reaction Ta((CH3)3CN)(N(CH3)2)3(g) + 4 SiH3Cl(g) → TaSi2(s) + CH3C(CH2)CH3(g) + 2 CH3NCH2(g) + 2 SiCl2(g) + 2 HCN(g) + 19/2 H2(g) | RPBE//rev-vdW-DF2 (remark: this method missed its lab check, putting depositions too far uphill) | reaction energy (electronic) 8.00 eV | reaction free energy at 200 °C with each gas at 1 bar -0.70 eV | reaction free energy at 300 °C with each gas at 1 bar -2.22 eV | reaction free energy at 400 °C with each gas at 1 bar -3.77 eV
reaction of MoO2Cl2 gas with 3 H2 gas to form solid molybdenum, 2 HCl(g) and 2 H2O(g) | optB88-vdW//rev-vdW-DF2 (remark: this method missed its lab check, putting depositions too far uphill) | reaction energy (electronic) 0.84 eV | reaction free energy at 200 °C with each gas at 1 bar 1.06 eV | reaction free energy at 300 °C with each gas at 1 bar 1.03 eV | reaction free energy at 400 °C with each gas at 1 bar 1.00 eV
reaction RhH(PF3)4(g) + 4 O3(g) → Rh(s) + 4 POF3(g) + 1/2 H2(g) + 4 O2(g) | optB88-vdW//rev-vdW-DF2 (remark: this method missed its lab check, putting depositions too far uphill) | reaction energy (electronic) -14.67 eV | reaction free energy at 200 °C with each gas at 1 bar -16.83 eV | reaction free energy at 300 °C with each gas at 1 bar -17.28 eV | reaction free energy at 400 °C with each gas at 1 bar -17.71 eV
reaction Ti(N(CH3)2)2Cl2(g) + 11/3 [Al(CH3)2Cl]2(g) + 9/2 H2(g) → Al3Ti(s) + 11/3 Al(CH3)Cl2(g) + 2/3 AlCl3(g) + 2 CH3NCH2(g) + 11 CH4(g) | r²SCAN+rVV10//rev-vdW-DF2 (remark: this method missed its lab check, putting depositions too far uphill) | reaction energy (electronic) 0.77 eV | reaction free energy at 200 °C with each gas at 1 bar -3.88 eV | reaction free energy at 300 °C with each gas at 1 bar -4.90 eV | reaction free energy at 400 °C with each gas at 1 bar -5.87 eV
reaction 15/2 Mo3Si(s) + Mo(N(CH3)2)4(g) → 3/2 Mo5Si3(s) + Si3N4(s) + 8 Mo2C(s) + 12 H2(g) | optB88-vdW//rev-vdW-DF2 (remark: this method missed its lab check, putting depositions too far uphill) | reaction energy (electronic) -6.26 eV | reaction free energy at 200 °C with each gas at 1 bar -14.66 eV | reaction free energy at 300 °C with each gas at 1 bar -15.85 eV | reaction free energy at 400 °C with each gas at 1 bar -17.08 eV
reaction Ru(acac)2(CO)2(g) + 2 SiH4(g) → Ru(s) + 2 SiH3OC(CH3)(CHC(CH3)(O))(g) + 1/4 Hacac(g) + 3/4 CO2(g), Hacac: acetylacetone (enol), acac: acetylacetonate | RPBE//rev-vdW-DF2 (remark: this method missed its lab check, putting depositions too far uphill) | reaction energy (electronic) -1.00 eV | reaction free energy at 200 °C with each gas at 1 bar -0.93 eV | reaction free energy at 300 °C with each gas at 1 bar -0.95 eV | reaction free energy at 400 °C with each gas at 1 bar -0.98 eV
reaction Ir(CH2CHCHCH2)Cp(g) + 1/2 H2(g) → Ir(s) + CpH(g) + CH2CHCHCH2(g) | optB88-vdW//rev-vdW-DF2 (remark: this method missed its lab check, putting depositions too far uphill) | reaction energy (electronic) -0.72 eV | reaction free energy at 200 °C with each gas at 1 bar -1.28 eV | reaction free energy at 300 °C with each gas at 1 bar -1.40 eV | reaction free energy at 400 °C with each gas at 1 bar -1.52 eV
reaction Ni(Me-amd)2(g) + Si2H6(g) → NiSi2(s) + HMe-amd(g) + CH3NCCH2(g) + CH2NH(g) + 3 H2(g), HMe-amd: N,N'-dimethylacetamidine, Me-amd: N,N'-dimethylacetamidinate | optB88-vdW//rev-vdW-DF2 (remark: this method missed its lab check, putting depositions too far uphill) | reaction energy (electronic) 0.40 eV | reaction free energy at 200 °C with each gas at 1 bar -2.32 eV | reaction free energy at 300 °C with each gas at 1 bar -2.83 eV | reaction free energy at 400 °C with each gas at 1 bar -3.34 eV
reaction MoH2Cp2(g) + 2/3 Si3H8(g) → MoSi2(s) + CpH(g) + 5/2 C2H2(g) + 19/6 H2(g) | rev-vdW-DF2 (remark: this method missed its lab check, putting depositions too far uphill) | reaction energy (electronic) 3.55 eV | reaction free energy at 200 °C with each gas at 1 bar 0.01 eV | reaction free energy at 300 °C with each gas at 1 bar -0.66 eV | reaction free energy at 400 °C with each gas at 1 bar -1.34 eV
reaction IrH(PF3)4(g) + Al(CH3)3(g) → IrAl(s) + 4 PF3(g) + C2H6(g) + CH4(g) | RPBE//rev-vdW-DF2 (remark: this method missed its lab check, putting depositions too far uphill) | reaction energy (electronic) -1.40 eV | reaction free energy at 200 °C with each gas at 1 bar -4.05 eV | reaction free energy at 300 °C with each gas at 1 bar -4.58 eV | reaction free energy at 400 °C with each gas at 1 bar -5.09 eV
reaction 2 Al(CH3CH(CH2)CH3)3(g) + 1/2 [RhCl(CO)2]2(g) → RhAl(s) + Al(CH3CH(CH2)CH3)2Cl(g) + 4 CH3C(CH2)CH3(g) + 2 CO(g) + 2 H2(g) | rev-vdW-DF2 (remark: this method missed its lab check, putting depositions too far uphill) | reaction energy (electronic) 1.03 eV | reaction free energy at 200 °C with each gas at 1 bar -4.19 eV | reaction free energy at 300 °C with each gas at 1 bar -5.13 eV | reaction free energy at 400 °C with each gas at 1 bar -6.07 eV
the reaction Ru(acac)2(CO)2(g) + 6 Al(CH3CH(CH2)CH3)3(g) → RuAl6(s) + 2 CH3CCC(CH3)O(g) + 7 CH3CH(CH3)CH3(g) + 11 CH3C(CH2)CH3(g) + 2 CO(g) + H2(g) + 2 H2O(g), acac: acetylacetonate | r²SCAN+rVV10//rev-vdW-DF2 (remark: this method missed its lab check, putting depositions too far uphill) | reaction energy (electronic) 7.34 eV | reaction free energy at 200 °C with each gas at 1 bar -7.26 eV | reaction free energy at 300 °C with each gas at 1 bar -10.07 eV | reaction free energy at 400 °C with each gas at 1 bar -12.84 eV
reaction 60/13 Al3Ta(s) + [Al(N(CH3)2)3]2(g) → 32/13 Al4C3(s) + 6 AlN(s) + 60/13 TaC(s) + 18 H2(g) | RPBE//rev-vdW-DF2 (remark: this method missed its lab check, putting depositions too far uphill) | reaction energy (electronic) -7.27 eV | reaction free energy at 200 °C with each gas at 1 bar -20.33 eV | reaction free energy at 300 °C with each gas at 1 bar -22.18 eV | reaction free energy at 400 °C with each gas at 1 bar -24.09 eV
the reaction 19/12 TiSi2(s) + TiCpCl3(g) → 19/6 SiC(s) + 11/6 TiC(s) + 3/4 TiCl4(g) + 5/2 H2(g) | r²SCAN+rVV10//rev-vdW-DF2 (remark: this method missed its lab check, putting depositions too far uphill) | reaction energy (electronic) -2.66 eV | reaction free energy at 200 °C with each gas at 1 bar -4.21 eV | reaction free energy at 300 °C with each gas at 1 bar -4.41 eV | reaction free energy at 400 °C with each gas at 1 bar -4.60 eV
reaction Co(iPr-dad)2(g) + 2 SiH4(g) → CoSi2(s) + 2 CH3CN(g) + 6 C2H2(g) + 8 H2(g) + 2 NH3(g), iPr-dad: 1,4-diisopropyl-1,4-diazabutadiene | RPBE//rev-vdW-DF2 (remark: this method missed its lab check, putting depositions too far uphill) | reaction energy (electronic) 13.32 eV | reaction free energy at 200 °C with each gas at 1 bar 1.02 eV | reaction free energy at 300 °C with each gas at 1 bar -1.17 eV | reaction free energy at 400 °C with each gas at 1 bar -3.38 eV
the reaction 9 NiSi2(s) + Ni(CH2CHCH2)Cp(g) → 10 NiSi(s) + 8 SiC(s) + 5 H2(g) | optB88-vdW//rev-vdW-DF2 (remark: this method missed its lab check, putting depositions too far uphill) | reaction energy (electronic) -7.92 eV | reaction free energy at 200 °C with each gas at 1 bar -10.39 eV | reaction free energy at 300 °C with each gas at 1 bar -10.69 eV | reaction free energy at 400 °C with each gas at 1 bar -10.99 eV